Calculated properties

Q: What does r2SCAN+D3(BJ)-ATM+SOC give for rhombohedral RaIn2Br6 in No. 146?
A: The formation energy is -1.54 eV per atom.

Q: What does HSE06 give for monoclinic TaNi in No. 11?
A: The formation energy is -0.11 eV per atom.

Q: What does RPA@r2SCAN give for tetragonal ordered NbMo2.5W0.5 in No. 139?
A: The formation energy is -0.09 eV per atom.

Task: estimate the PET-OMat-S (machine-learned potential) result for cubic MoMn2Al in No. 225.
Answer: formation energy -0.22 eV per atom

Q: What does HSE06 give for BaSrSbCl in R3m?
A: The formation energy is -1.73 eV per atom.

Q: What does vdW-DF-cx give for rhombohedral Cd2Zn4S5Se in No. 160?
A: The formation energy is -0.78 eV per atom.

Task: estimate the MACE-MPA-0 (machine-learned potential) result for SrMgTl2Cl6 in R-3.
Answer: formation energy -1.82 eV per atom

Q: What does PBEsol give for trigonal Cu2HfP2 in No. 164?
A: The formation energy is -0.67 eV per atom.